First-principles data

silicon-rich a-SiN:H ([H] = 13 at.%, cell composition Si52N56H16), reaction Si-H + HBr → Si-Br + H2 of one molecule with one Si-H bond, representative 1.48 Å bond, attacked Si with 1 H, 2 N and 1 Si neighbours, leaving H with 1 Si neighbours | r²SCAN+rVV10 (remark: the glass is a bond-switching model; the highest of 3 saddles; rough, as the saddle's unstable mode wasn't resolved; a higher saddle may lie on the way) | zero-point energy (ZPE) contribution to the transition state energy, referenced to the isolated molecule and the empty glass: 0.09 eV
fluorinated monoclinic ZrO2(-111), with 18.0 F per nm², ligand transfer F* + SiCl4 → Cl* + SiFCl3, which hands Cl to a top Zr atom (originally bonded to 5 F and 3 O; already with 1 Cl in place of as many F), 1.33 nm² cell | r²SCAN+rVV10 (remark: the starting surface has a lower form; the surface is metastable, as it has a lower form) | Bader charge on the reacting F atom in the transition state: -0.82 e | Bader charge on the reacting Si atom in the transition state: 3.03 e | Bader charge on the reacting Cl atom in the transition state: -0.68 e
amorphous In-Zn mixed oxide with a molar In-to-Zn ratio of 2:1, O atom (bonded to 2 In and 2 Zn; to 1 In and 2 Zn without the defect; 2.92 Å from the defect) at two interstitial H from a split H2 (charge 0; as one H on metal and a hydroxyl; the metals nearest to either H are Zn at 1.6 Å, Zn at 2.4 Å, In at 2.5 Å, Zn at 2.6 Å and In at 2.7 Å) | r²SCAN (remark: not checked against measurements; a learned potential made the glass; with the core hole its sign may differ) | initial-state O 1s core-level binding energy shift relative to the O average in the defect-free film: 0.00 eV | defect-induced initial-state shift in the O 1s binding energy of the same atom: 0.36 eV
oxygen vacancy close to the interface between amorphous SiO2 and (010) β-Ga2O3, interface 1, depth 4.3 Å into a-SiO2, 2 silicon neighbors | r²SCAN (remark: one site in one model; a nearby site is lower; a lower state of another sort isn't counted; not converged with the cell's size; the same calculation in HSE06 missed its lab check) | effective correlation energy U_eff at charge state +1: -1.72 eV
metal–ferroelectric–metal stack (P4mm BaTiO3 (001) film, VN (001) electrodes, short-circuited), 16 cation planes thick, ending in TiO2 below and BaO above, rock-salt VN strained to fit the film, abrupt single-domain model, polarized away from the top interface, at the interface that the polarization points away from | r²SCAN+rVV10 (remark: not checked against measurements) | distance along the interface normal from the film's last cations to the 1st electrode layer: 2.77 Å | intralayer buckling of the electrode's 1st layer: 0.75 Å | Bader charge summed over the near half of the electrode, per interface area: 1.75 e/nm² | mean QTAIM charge of the outermost O atoms in the film: -1.23 e | maximum O–cation rumpling at the film's termination (positive for O outward): 0.57 Å
the reaction Al(CH3CH(CH2)CH3)3F* + RuF4* → Al(CH3CH(CH2)CH3)2F* + Ru(CH3CH(CH2)CH3)F4* on Al/Ru-terminated RuAl(110) | optB88-vdW//rev-vdW-DF2 (remark: the same calculation in rev-vdW-DF2 missed its lab check; the barrier may be too low, as DFT didn't follow the whole path) | E_a relative to separately adsorbed reactants: 0.90 eV
bilayer of ZrSSe (Se-Zr-S from the bottom) on ZrSSe (S-Zr-Se from the bottom) in AbC BcA stacking, stacking listed bottom to top, anions in uppercase | HSE06 on r²SCAN+rVV10 geometries (remark: not checked against measurements) | Γ-point valence band edge referenced to the upper vacuum level: -6.392 eV | proportion of the valence-band-edge state localised in layer 1 from the bottom: 50 % | proportion of the valence-band-edge state localised in layer 2 from the bottom: 50 % | CBM at M vs. vacuum (top surface): -5.035 eV | share of the CBM partial charge density in layer 1 from the bottom: 50 % | share of the CBM partial charge density in layer 2 from the bottom: 50 %
aqueous cleavage of the Hf-O bond of Hf(OH)3-OAl(OH)2(H2O) (a cluster model of doped or mixed HfO2) by F⁻, 3 additional explicit water molecules, 1 M etchant, pathway in which the metal first binds the incoming group | LC-ωPBE-D3(BJ)/SMD//B3LYP-D4 (remark: this method missed its lab check; the change with temperature is unreliable; the metal has fewer neighbors than in many solids, so may react far more easily than its film; the metal may hold too few waters; ωB97M-V's barriers on metals are below measured ones; forms with a further bridge, which can be much lower, were left out) | lg(k/s⁻¹) per bond from Eyring theory at 80 °C and c(etchant) = 1 mol/L: 4.6
3C-SiC in F-43m, Cr on C's site, charge +2, 2 unpaired electrons, Cr relaxed off the site, like an interstitial beside a vacancy, no free-carrier scattering, 1e20 defects/cm³ | PBEsol (partly with r²SCAN force constants) + T-matrix and Boltzmann transport (remark: the same calculation in r2SCAN missed its lab check on dopants that give free carriers; leaves out scattering by the defect's spin or reorientation; from a small supercell, whose images affect the defect strongly; the force constants are rough; sensitive to a small gap between the defect's levels) | avg. phonon-defect scattering rate (ΔM only, f = 2 THz): 0.17 ns⁻¹ | avg. phonon-defect scattering rate (ΔM only, f = 3 THz): 1.0 ns⁻¹ | avg. phonon-defect scattering rate (ΔM only, f = 4 THz): 4.5 ns⁻¹ | avg. phonon-defect scattering rate (ΔM only, f = 6 THz): 61 ns⁻¹ | avg. phonon-defect scattering rate (ΔM only, f = 8 THz): 90 ns⁻¹ | avg. phonon-defect scattering rate (ΔM only, f = 12 THz): 44 ns⁻¹
amorphous phase of SnO2, reaction Sn-O + HCl → Sn-Cl + H-O of one molecule with one Sn-O bond, for one 2.05 Å Sn–O bond chosen for its low-energy transition state, attacked Sn coordinated by 5 O, leaving O by 3 Sn, Sn–O–Sn angles 106° and 126° to that bond | r²SCAN+rVV10 (remark: this method missed its lab check on reaction energies; a learned potential made the glass; other bonds change too; the search is unsure in glasses with a metal; the molecule falls apart with no barrier; the attacked bond doesn't fully break) | Gibbs free energy of reaction at 25 °C with each gas at 1 bar: 0.88 eV | Gibbs free energy of reaction at 400 °C with each gas at 1 bar: 1.50 eV | Gibbs free energy of reaction at 900 °C with each gas at 1 bar: 2.30 eV
interstitial O near the interface of amorphous HfO2 on amorphous In2O3, 1.7 Å into the amorphous HfO2 from interface 2, bonded to 2 In + 1 O at charge +2, bonded to 2 Hf + 1 In at charge -2, Fermi level at the VBM of amorphous In2O3, against O2 molecules | HSE06 (remark: one site in one model; includes a wider rearrangement of the stack; the defect moves or rebonds away from this site; not converged with the cell's size; not checked against measurements) | defect formation energy E_f for q = -2: 4.20 eV
CCHCHC adsorbed on Ir(111) precovered with 3.9 N per nm², 1.03 nm² cell | rev-vdW-DF2 (remark: this method missed its lab check on clean surfaces) | energy of formation from CH4(g) and H2(g): 4.69 eV | change in adsorbate binding energy from the clean surface (positive = weakened, negative = strengthened): 0.92 eV
gaseous Ni(NH2NH)(dmap), dmap: 1-dimethylamino-2-propoxide | PW6B95-D3(BJ)//ωB97X-V | spin-splitting energy E(S = 1) − E(S = 0): 21.7 kJ mol⁻¹
vacant As site near the interface of Al2O3 with As-terminated In0.5Ga0.5As(001), site 9.7 Å inside In0.5Ga0.5As from interface 1, where the upper (001) face of In0.5Ga0.5As, terminated by As, meets Al2O3, with 2 Ga and 2 In nearest neighbours | HSE06 (remark: one site in one model; one charge is only metastable; the defect moves or rebonds away from this site; not converged with the cell's size; this method missed its lab check; includes rebonding) | configuration-coordinate difference ΔQ between the -1 and -3 charge states: 13.1 amu^½ Å
Cu(CH3) on the θ-CuAl2(101) surface terminated by Al and Cu | r²SCAN+rVV10//rev-vdW-DF2 (remark: the same calculation in rev-vdW-DF2 missed its lab check) | ΔE_f (vs. Cu(s), CH4(g), H2(g)): 0.39 eV
interstitial H near the interface of amorphous La2O3 on amorphous HfO2, 0.1 Å into the amorphous La2O3 from interface 1, bonded to 1 O at charge +1, bonded to 1 Hf + 2 La at charge -1 | HISS (remark: one site in one model; shallow levels aren't counted) | stable charge state at the VBM of amorphous La2O3: 1 e | stable charge state with the Fermi level at the conduction band minimum of a-La2O3: -1 e
cubic Y2O3 in Ia-3, F on O's site next to Si on Y's site, charge +2, on the Y site with 6 O at 2.25 to 2.33 Å | r²SCAN | atoms-in-molecules (AIM) charge of one oxygen atom 1.8 Å from the defect's center: -1.59 e | q_Bader(O) averaged over 2 atoms 1.9 Å from the defect center: -1.58 e | atoms-in-molecules (AIM) charge of one yttrium atom 2.6 Å from the defect's center: 2.22 e | q_Bader(Y) averaged over 2 atoms 2.7 Å from the defect center: 2.21 e | atoms-in-molecules (AIM) charge of one oxygen atom 3.2 Å from the defect's center: -1.59 e | atoms-in-molecules (AIM) charge of one oxygen atom 3.4 Å from the defect's center: -1.46 e
Si-I, Au(Si)-Cr(i) complex, charge 0, spin 3/2, about C3v symmetry, nucleus: Si with 4 Si at 2.32 to 2.36 Å, 6.0 Å from the atom with the most spin, mean of 3 alike | PBEsol on HSE06 geometries (remark: may be spin-contaminated; sensitive to the k-mesh; the isotropic part lacks core polarization) | ²⁹Si a_iso: 1.13 MHz | ²⁹Si anisotropic HFCC A_aniso (A∥ = A_iso + 2A_aniso): 0.50 MHz
amorphous In-Ga mixed oxide with a molar In-to-Ga ratio of 2:1, O atom (bonded to 2 In and 1 Ga; 2.92 Å from the defect) at an O vacancy (charge 0; the missing O was bonded to 2 In and 1 Ga; nearest metals Ga at 1.7 Å, In at 1.9 Å, In at 2.4 Å, In at 3.0 Å and Ga at 3.1 Å) | r²SCAN (remark: not checked against measurements; a learned potential made the glass; with the core hole its sign may differ) | initial-state O 1s core-level binding energy shift relative to the O average in the defect-free film: 0.23 eV | defect-induced initial-state shift in the O 1s binding energy of the same atom: 0.19 eV
amorphous In-Zn oxide (In:Zn = 1:3), metal with a share of the trapped electrons at interstitial H (charge -1; with two electrons trapped on metals) | r²SCAN (remark: such values missed their lab check, which had only other elements; a learned potential made the glass; most sites may ionize in a larger cell; most sites include a lasting rearrangement of the glass; most sites are probably less stable than at charge +1) | ¹¹⁵In NMR quadrupolar coupling magnitude abs(C_Q), averaged over 25 In sites: 218 MHz | smallest ¹¹⁵In NMR quadrupolar coupling magnitude C_Q among 25 sites where the atom in question is indium: 115 MHz | ¹¹⁵In C_Q magnitude (max. of 25 In sites): 392 MHz | 1σ variation over 25 In sites in the unsigned ¹¹⁵In NMR quadrupolar coupling C_Q: 84 MHz | average absolute ¹¹⁵In quadrupole coupling constant C_Q for the 7 sites where In is bonded to 3 O: 312 MHz | average absolute ¹¹⁵In quadrupole coupling constant C_Q for the 15 sites where In is bonded to 4 O: 191 MHz
zincite (ZnO), Ag(Zn)-V(O) complex, total magnetization (μB): 1 for q = 0, 0 for q = -1 | DD-r²SCAN (remark: one charge is never the lowest (negative U); such values missed their lab check) | spectral width of the emission at T = 0 K (h⁺ capture, initial q = -1): 0.38 eV
(101) face of alpha-cristobalite SiO2 carrying 4.9 hydroxyls per square nanometre as single silanols, adsorbed product of the step O-VO(OiPr)2* → O-VHO(OiPr)* + Me2C=O (earlier: VO(OiPr)3 binds at O-H and loses OiPr as iPrOH), at a coverage of 0.61/nm² | r²SCAN on r²SCAN+rVV10 geometries (remark: the product may have lower forms) | E_vac(with adsorbate) − E_vac(without adsorbate): -0.16 eV
diamond-cubic Ge, Ga(Ge)-F(i) complex, at the measured lattice, charge 0, atom: Ge with 1 F at 1.86 Å and 3 Ge at 2.42 to 2.43 Å, 1.9 Å from the defect | r²SCAN ΔSCF (remark: such values missed their lab check; one k-point can split like atoms by about 0.3 eV) | Ge 2p binding energy shift with respect to the pristine bulk: 0.73 eV | initial-state contribution to the Ge 2p core-level shift relative to the perfect crystal: 0.53 eV | core-hole screening component of the germanium 2p XPS chemical shift vs. the defect-free crystal: 0.20 eV
Cu2Al3 in P-3m1, free-standing 0.43 nm thick (10-10) film, 4 atomic layers, both faces Al-terminated, 300 K, current along [0001] | PBEsol on rescaled r²SCAN geometries (remark: not checked against measurements) | ballistic conductance per unit width at E − E_F = -0.2 eV: 3.82 G₀/nm | ballistic conductance per unit width at E − E_F = -0.1 eV: 4.39 G₀/nm | ballistic conductance per unit width at E − E_F = +0.1 eV: 4.31 G₀/nm | ballistic conductance per unit width at E − E_F = +0.2 eV: 4.13 G₀/nm
dissociative electron ionisation of an isolated NbCl5(C2H4) molecule into NbCl4(C2H4)⁺, atomic chlorine and 2 outgoing electrons | r²SCAN-D4//ωB97X-D3(BJ) (remark: not checked against measurements) | thermodynamic threshold (T = 0 K): 10.48 eV
aqueous conversion of [Ni(H2PO4)3(H2O)3]⁻ (octahedral, triplet, ligand bound by 3 phosphoryl O, protonated at phosphoryl O ×6) to [Ni(H2PO4)3(H2O)2]⁻ (octahedral, triplet, ligand bound by 4 phosphoryl O, protonated at phosphoryl O ×6), balanced by liquid water; ligand, in any protonation state: phosphate | LC-ωPBE-D3(BJ)/SMD//B3LYP-D4 with no outer waters (remark: not checked against measurements) | standard Gibbs energy change (ΔG°, 25 °C): 10.9 kJ mol⁻¹
the gas-phase protolysis TaCl5 + CH3CH2OH → Ta(CH3CH2O)Cl4 + HCl | transition-state theory with Eckart tunneling on r²SCAN-D4//ωB97X-D3(BJ) (remark: the same calculation in ωB97M-V missed its lab check on rates; overstated, as the saddle lies below the reactants) | log10 of the high-pressure-limit rate constant (cm³ molecule⁻¹ s⁻¹) at 100 °C: -11.8 | log10 of the high-pressure-limit rate constant (cm³ molecule⁻¹ s⁻¹) at 200 °C: -12.4 | log10 of the high-pressure-limit rate constant (cm³ molecule⁻¹ s⁻¹) at 300 °C: -12.8 | log10 of the high-pressure-limit rate constant (cm³ molecule⁻¹ s⁻¹) at 400 °C: -13.0
beta-Ga2O3 in C2/m, Co on Ga's site, on the Ga site with 6 O neighbours at a mean 2.00 Å, net spin 0 μB at charge 0 and 1 μB at charge -1, in a metastable form at charge -1 | DD-r²SCAN + one-dimensional multiphonon theory with HSE06 coupling (remark: the spin is unsure; a lower electronic state was found; a real capture probably passes through an excited state; other routes probably dominate; depends on where the coupling is taken; such values missed their lab check badly, and real capture can be far faster) | direct MPE electron capture cross section at 300 K (initial charge 0): 3e-18 cm²
gaseous GeCl2(SMe2), name: dichloro(dimethyl sulfide)germanium | binary-encounter-Bethe (BEB) theory on G0W0 levels//ωB97X-D3(BJ) (remark: not checked against measurements) | σ_ion (total, electron impact, 70 eV): 21.2 Å² | σ_ion (total, electron impact, 100 eV): 20.0 Å² | σ_ion (total, electron impact, 200 eV): 15.1 Å² | σ_ion (total, electron impact, 500 eV): 8.52 Å² | σ_ion (total, electron impact, 1000 eV): 5.08 Å²
pristine Pt(111), C atom (in CH3; bonded to 3 H, and to Pt of the surface; one of 2 alike) of reacted AlMe3 (split into CH3Al (on Pt) and 2 × CH3 (on Pt)), at a coverage of 0.94/nm² | r²SCAN+rVV10 (remark: other products may be lower) | interatomic distance between bonded C and H atoms: 1.09 Å | d(C–Pt_surf): 2.06 Å | z − z(top heavy atom of the adsorbate-free surface): 2.3 Å
pristine Mo(110), surface Mo atom (bonded to H and 10 Mo, and to Al of the adsorbate; level with the adsorbate-free surface's top heavy atom) beside intact adsorbed AlHMe2, at a coverage of 0.89/nm² | r²SCAN ΔSCF on r²SCAN+rVV10 geometries (remark: its lab check passed, but had no case like this; partly dissociated, with a bond stretched by over 18%; at best metastable, as a reacted form is lower) | Mo 3d5/2 BE (vs. E_F, one-point calibration to experiment): 227.60 eV | Mo 3d5/2 binding energy shift relative to the substrate peak: -0.30 eV | initial-state Mo 3d5/2 chemical shift referenced to the substrate signal: -0.23 eV | final-state component of the Mo 3d5/2 CLS (referenced to the substrate line): -0.07 eV
gaseous MnCp(C2H4)(CO)2, name: dicarbonyl(cyclopentadienyl)(ethylene)manganese | ωB97M-V without VV10//ωB97X-D3(BJ) (remark: not checked against measurements) | mean electronic polarisability at zero frequency: 19.3 Å^3